the thermal ALD recipe for CoSi with CoCl$_{2}$(TMEDA) first, SiH$_{4}$ second and H$_{2}$ third on (100)-oriented, Co/Si-terminated CoSi (doses: 10 Pa for 2 s then 100 Pa for 10 s then 100 Pa for 10 s, with 5 s purges, tmeda: tetramethylethylenediamine) was studied in a mean-field microkinetic model on optB88-vdW//rev-vdW-DF2 (worse than guessing on published processes) (remark: this model missed its lab check; growth from the precursor alone may be false; the precursor already loosens a ligand as it lands; the model has no sink for the precursor's carbon, so any that stays limits growth; some by-products' volatility is assumed; self-limited growth, off the film's composition), where its net GPC (Co, 100 °C) equals 0.56 atoms/nm², its net GPC (Si, 100 °C) equals 1.1 atoms/nm², its net GPC (Co, 200 °C) equals 8.8 atoms/nm² and its net GPC (Si, 200 °C) equals 18 atoms/nm².
the three-pulse thermal ALD process for CoSi$_{2}$ with Co(CH$_{2}$CHCH$_{2}$)(CO)$_{3}$ first, SiCl$_{4}$ second and H$_{2}$ third on Si-terminated CoSi$_{2}$(111) (doses: 10 Pa for 2 s then 100 Pa for 10 s then 100 Pa for 10 s, with 5 s purges) was studied in a mean-field microkinetic model on rev-vdW-DF2 (worse than guessing on published processes) (remark: this model missed its lab check; growth from the precursor alone may be false; the model has no sink for the precursor's carbon, so any that stays limits growth; unlimited, CVD-like growth from an endless supply of gas, off the film's composition, with solid C favoured), where its net GPC (Co, 300 °C) equals 1.4 atoms/nm², its net GPC (Si, 300 °C) equals 0.00 atoms/nm², its net GPC (Co, 400 °C) equals 9.1 atoms/nm² and its net GPC (Si, 400 °C) equals 0.031 atoms/nm².